Relaxed structures from a DFT study of the aqueous oxidation of the Si-Si bond of SiH-Si at a corner of a ten-atom cage cut from silicon and capped with H, as on a (111) face (a cluster model of silicon) by H2O2 with HCl; 3 further explicit waters, its parts already together, one-step oxidation

They can include metastable forms and fragments. Learned potentials proposed many of the starting structures.

The reactants' complex (1 Cl, 25 H, 5 O and 10 Si atoms, singlet), relaxed in B3LYP-D4 in a continuum of water:
41
pbc="F F F"
Si 1.298 2.765 -2.656
Si -0.523 2.096 -1.328
Si -1.174 -0.014 -2.124
Si 0.532 -1.577 -1.735
Si 2.354 -0.911 -3.061
Si 3.062 1.233 -2.415
Si 3.721 1.168 -0.162
Si 1.911 0.506 1.183
Si 0.221 2.109 0.899
Si 1.269 -1.643 0.492
O -1.666 -0.91 3.728
O -0.285 -0.764 4.095
Cl -2.211 -3.853 3.554
O -2.692 -2.896 0.645
O -1.981 -0.516 1.171
O -3.787 1.256 0.685
H 0.886 2.836 -4.086
H 1.76 4.121 -2.248
H -1.641 3.07 -1.497
H -2.475 -0.454 -1.56
H -1.352 0.101 -3.601
H 0.08 -2.934 -2.16
H 1.958 -0.899 -4.498
H 3.482 -1.873 -2.909
H 4.214 1.658 -3.264
H 4.199 2.515 0.26
H 4.853 0.214 0.002
H 2.351 0.475 2.607
H 0.822 3.45 1.158
H -0.89 1.932 1.868
H 0.254 -2.238 1.395
H 2.476 -2.517 0.54
H -1.825 -0.568 2.169
H -1.814 -1.911 3.74
H -2.069 -3.334 0.044
H -0.347 -0.517 5.036
H -2.538 -3.314 1.533
H -3.445 2.139 0.899
H -2.291 -1.461 0.884
H -2.711 0.172 0.982
H -3.985 1.29 -0.266

The products' complex (1 Cl, 25 H, 5 O and 10 Si atoms, singlet), relaxed in B3LYP-D4 in a continuum of water:
41
pbc="F F F"
Si 1.831 3.184 -1.416
Si 2.431 3.102 0.852
Si 3.936 1.324 1.122
Si 2.866 -0.701 0.623
Si 1.96 -0.673 -1.546
Si 0.661 1.233 -1.997
Si -1.357 1.254 -0.802
Si -0.906 1.095 1.494
Si 0.525 2.828 2.2
Si 1.202 -1.111 2.229
O -0.255 -0.434 1.76
O -2.049 -2.415 1.222
Cl -4.897 -1.79 -2.34
O -1.92 -2.359 -2.97
O -4.261 -1.346 0.619
O -1.071 -3.601 -0.758
H 3.064 3.316 -2.24
H 0.969 4.37 -1.681
H 3.097 4.377 1.246
H 5.095 1.528 0.21
H 4.446 1.278 2.52
H 3.847 -1.821 0.724
H 3.094 -0.693 -2.512
H 1.155 -1.905 -1.767
H 0.361 1.246 -3.458
H -2.242 0.137 -1.224
H -2.058 2.542 -1.06
H -2.161 1.152 2.291
H -0.303 4.064 2.108
H 0.917 2.634 3.623
H 0.938 -2.563 2.371
H 1.577 -0.546 3.551
H -1.645 -2.908 0.383
H -4.467 -1.458 -0.35
H -2.87 -2.135 -2.795
H -1.48 -1.503 -3.088
H -1.346 -3.128 -1.596
H -4.212 -0.387 0.761
H -2.953 -1.968 0.957
H -1.414 -1.69 1.458
H -0.104 -3.53 -0.726
